{"compound": "epsilon-VO(PO4)", "space_group": "Cc", "method": "r2SCAN", "remark": "signs depend on the cell's orientation", "SHG coefficient d11 [pm/V]": -19.8, "SHG coefficient d33 [pm/V]": -16.2, "SHG coefficient d31 [pm/V]": -3.77, "SHG coefficient d32 [pm/V]": -3.34, "SHG coefficient d13 [pm/V]": 3.23, "SHG coefficient d12 [pm/V]": -2.14}
{"compound": "orthorhombic strontium aluminate", "space_group": "Ama2, No. 40", "method": "r2SCAN", "remark": "has imaginary modes; without LO-TO splitting", "maximum zone-center phonon frequency (no LO-TO splitting) [1/cm]": 932}
{"compound": "orthorhombic YbIn2Se4", "space_group": "Cccm, No. 66", "system": "at 300 K", "method": "r²SCAN+rVV10", "third- to second-order force ratio F_3/F_2 in percent at classical thermal displacements": 20, "percent of heat-carrying phonon scattering due to four-phonon processes": 9, "coherence contribution to lattice thermal conductivity in percent": 14}
{"compound": "orthorhombic Cu2In2O5", "space_group": "Pna2_1, No. 33", "method": "r2SCAN", "mean phonon frequency ⟨ω⟩ for Cu atoms [1/cm]": 212, "mean phonon frequency ⟨ω⟩ for In atoms [1/cm]": 170, "mean phonon frequency ⟨ω⟩ for O atoms [1/cm]": 431}
{"compound": "KCaP3O9", "space_group": "P-6c2", "method": "r2SCAN", "E_form [eV/atom]": -2.63}
{"compound": "2H-silicon", "method": "HSE06", "high-frequency dielectric constant": 11.2, "index of refraction (n)": 3.34, "birefringence Δn": 0.122, "optical reflectivity at photon energies below E_g": 0.291, "electronic polarizability α_e [Å³ per formula unit]": 3.72, "experiment": "Si (cubic, Fd-3m): electronic permittivity = 11.7; Si (diamond, Fd-3m): refractive index = 3.4975 (at 1350 nm)"}
{"compound": "hexagonal Tb3CuSnS7", "space_group": "P6_3, No. 173", "system": "at 300 K", "method": "r2SCAN", "lattice thermal conductivity (k_L) [W m-1 K-1]": 1.1, "κ_lat without phonon-isotope scattering [W m-1 K-1]": 1.1, "polycrystalline lattice thermal conductivity (100 nm grain size) [W m-1 K-1]": 0.86, "thermal diffusivity of the lattice [mm²/s]": 0.62, "volumetric heat capacity at constant volume [MJ/(m³ K)]": 1.77, "heat-capacity-weighted anharmonic linewidth (% of frequency)": 2.2}
{"compound": "tetragonal Ba2CuO4", "space_group": "I4/mmm, No. 139", "method": "r2SCAN", "first moment of the normalized phonon density of states [1/cm]": 248, "Debye temp. (from avg. phonon frequency) [K]": 475, "largest phonon DOS gap [1/cm]": 0, "zero-point energy correction [meV atom⁻¹]": 46.1, "specific isochoric heat capacity c_v at T = 298 K [kJ/(kg K)]": 0.379}
{"compound": "tetragonal CuHg2BS4", "space_group": "I-4, No. 82", "method": "r2SCAN", "highest phonon frequency ω_max [1/cm]": 622, "frequency of the highest longitudinal optical (LO) mode at the Γ point [1/cm]": 613, "first moment of the normalized phonon density of states [1/cm]": 234, "Debye temp. (from avg. phonon frequency) [K]": 449, "largest phonon DOS gap [1/cm]": 175, "zero-point energy correction [meV atom⁻¹]": 43.6}
{"compound": "monoclinic gadolinium(III) oxide", "method": "r2SCAN", "specific heat c at T = 300 K [kJ/(kg K)]": 0.292}
{"compound": "antiperovskite potassium auride oxide", "system": "p-type transport", "method": "HSE06 with spin–orbit coupling", "maximum power factor divided by relaxation time at 300 K [×10¹⁰ W/(m K² s)]": 50, "maximum power factor divided by relaxation time at 600 K [×10¹⁰ W/(m K² s)]": 81, "maximum power factor divided by relaxation time at 900 K [×10¹⁰ W/(m K² s)]": 94}
{"compound": "post-perovskite magnesium metasilicate", "method": "r2SCAN", "mean phonon frequency ⟨ω⟩ for Mg atoms [1/cm]": 304, "mean phonon frequency ⟨ω⟩ for Si atoms [1/cm]": 504, "mean phonon frequency ⟨ω⟩ for O atoms [1/cm]": 546}